## monoclinic Pt₂Ni₂GeSi₃ (space group Pm), ε_[100] = -0.75%, uniaxial
PET-OMat-S (machine-learned potential) results
E_strained − E_unstrained: 0.299 meV/atom
uniaxial stress (+ tensile, − compressive): -0.865 GPa

## Si2C3 (space group I-4m2), -2.4% uniaxial strain along [001]
LDA results
E_strained − E_unstrained: 7.325 meV/atom
uniaxial stress (+ tensile, − compressive): -10.50 GPa

## cubic K₂SiF₆, under biaxial strain of +3% in the (001) plane
r²SCAN results
E_strained − E_unstrained: 3.076 meV/atom
mean in-plane normal stress in the tension-positive convention: 1.095 GPa

## hexagonal Na-Mg-Cd compound Na₂MgCd (space group P6₃/mmc), ε = +4.5% along [11̄00], all other strain components zero
MACE-MPA-0 (machine-learned potential) results
E_strained − E_unstrained: 5.603 meV/atom
uniaxial stress (+ tensile, − compressive): 1.294 GPa

## rhombohedral BaTiO₃, under biaxial strain of +1% in the (0001) plane
PET-OMat-S (machine-learned potential) results
E_strained − E_unstrained: 2.217 meV/atom
mean in-plane normal stress in the tension-positive convention: 2.549 GPa

## orthorhombic Co-Ni compound Co₂Ni₅ (space group Immm), ε_[100] = +2%, uniaxial
PET-OMat-S (machine-learned potential) results
E_strained − E_unstrained: 3.224 meV/atom
uniaxial stress (+ tensile, − compressive): 4.591 GPa

## Zr6CN3 (space group R3), -1.5% biaxial strain in the (0001) plane
PET-MAD-S 1.6 (machine-learned potential) results
E_strained − E_unstrained: 7.499 meV/atom
mean in-plane normal stress in the tension-positive convention: -5.557 GPa

## Hf2ZrSnO8 (space group P1), +0.8% uniaxial strain along [001]
vdW-DF-C09 results
E_strained − E_unstrained: 0.569 meV/atom
uniaxial stress (+ tensile, − compressive): 1.786 GPa

## rhombohedral MgScGaO₄ (magnesium scandium gallium oxide) (space group R3m), under biaxial strain of -0.8% in the (0001) plane
PET-OMAD-S (machine-learned potential) results
E_strained − E_unstrained: 1.303 meV/atom
mean in-plane normal stress in the tension-positive convention: -2.353 GPa

## trigonal Ga₂TeSe (space group P3̄m1), under biaxial strain of -2% in the (0001) plane
MACE-MPA-0+D3(BJ) (machine-learned potential) results
E_strained − E_unstrained: 5.758 meV/atom
mean in-plane normal stress in the tension-positive convention: -1.742 GPa

## orthorhombic LaScAl₂O₆ (lanthanum scandium aluminum oxide) (space group Imm2), ε_[001] = +1%, uniaxial
r²SCAN results
E_strained − E_unstrained: 1.036 meV/atom
uniaxial stress (+ tensile, − compressive): 3.457 GPa

## TiVO4 (space group Cm), +2.4% biaxial strain in the (010) plane, other dimensions held
MACE-MPA-0 (machine-learned potential) results
E_strained − E_unstrained: 13.82 meV/atom
mean in-plane normal stress in the tension-positive convention: 7.166 GPa

## tetragonal KLaTi₂O₆ (potassium lanthanum titanium oxide) (space group P4/mmm), ε = +3% along [100], all other strain components zero
LDA results
E_strained − E_unstrained: 10.21 meV/atom
uniaxial stress (+ tensile, − compressive): 9.487 GPa

## trigonal YGaN₂ (yttrium gallium nitride) (space group P3m1), +2.4% (0001) biaxial strain, out-of-plane dimension fixed
HSE06 results
remark: doubtful: it includes the strain energy of another functional's geometry
E_strained − E_unstrained: 10.17 meV/atom

## MgZnO2 (space group R3m), -0.75% biaxial strain in the (10-10) plane
rigid-ion Morse (force field) results
E_strained − E_unstrained: 0.672 meV/atom
mean in-plane normal stress in the tension-positive convention: -1.198 GPa

## monoclinic Sn₃GeO₈ (space group P2), ε_[010] = +2%, uniaxial
PBEsol results
E_strained − E_unstrained: 2.493 meV/atom
uniaxial stress (+ tensile, − compressive): 3.744 GPa